First-principles data

According to LDA (VWN), cubic UGe3 [Pm-3m, #221] has a density of states within about 0.2 eV of the Fermi level of 0.966 states/eV per atom and a mean Fermi velocity of 3.406 10⁵ m/s.
According to TPSS, tetragonal Sr2MoO4 [I4/mmm, #139] (in the Sr2VO4 lattice) has a density of states within about 0.2 eV of the Fermi level of 0.294 states/eV per atom.
According to HSE06, orthorhombic WIr2Co [Cmcm, #63] has a density of states within about 0.2 eV of the Fermi level of 0.553 states/eV per atom.
At the r²SCAN level, HfZnBi [I4/mmm] (+3% shear strain between [110] and [001]) shows a density of states within about 0.2 eV of the Fermi level of 0.433 states/eV per atom, an energy relative to the unstrained cell of 2.456 meV/atom and a shear stress of 1.182 GPa.
According to PBEsol, tetragonal Mn4Fe2GeSi [P-4m2, #115] ((001) in-plane biaxial strain of -1.2%) (remark: doubtful) has a density of states within about 0.2 eV of the Fermi level of 0.405 states/eV per atom, a spin polarisation near the Fermi level of 63.23 %, a largest spin moment on one atom of 2.345 μB, an energy relative to the unstrained cell of 3.564 meV/atom and a mean in-plane stress, positive in tension of -4.317 GPa.
According to N12, Ru4NiGe5 [C2/m] has a density of states within about 0.2 eV of the Fermi level of 0.646 states/eV per atom.
According to OFR2, monoclinic ordered Sn2.5Si0.5C2 [Cm, #8] (under 8 GPa) has a density of states within about 0.2 eV of the Fermi level of 0.318 states/eV per atom.
According to PBEsol, monoclinic SrCaPd2Al4Si2 [C2, #5] ((100) in-plane biaxial strain of +1.2%) has a density of states within about 0.2 eV of the Fermi level of 0.290 states/eV per atom, an energy relative to the unstrained cell of 2.526 meV/atom and a mean in-plane stress, positive in tension of 1.747 GPa.
According to r²SCAN, TiCo2PdSi4 [Pm] has a density of states within about 0.2 eV of the Fermi level of 0.431 states/eV per atom.
According to LDA, D022 TaPd3 [I4/mmm] (at 10 GPa) has a density of states within about 0.2 eV of the Fermi level of 0.357 states/eV per atom and a mean Fermi velocity of 5.369 10⁵ m/s.
According to r²SCAN, rhombohedral Pb2CGe [R3m, #160] (+0.75% axial strain in the [0001] direction) has a density of states within about 0.2 eV of the Fermi level of 0.232 states/eV per atom, a mean Fermi velocity of 5.763 10⁵ m/s, an energy relative to the unstrained cell of 0.360 meV/atom and a uniaxial stress, positive in tension of 0.708 GPa.
According to WC, tetragonal CdMnO3 [I4/mcm, #140] (in the CdTiO3 lattice) has a density of states within about 0.2 eV of the Fermi level of 0.185 states/eV per atom, a spin polarisation near the Fermi level of 88.56 % and a largest spin moment on one atom of 2.793 μB.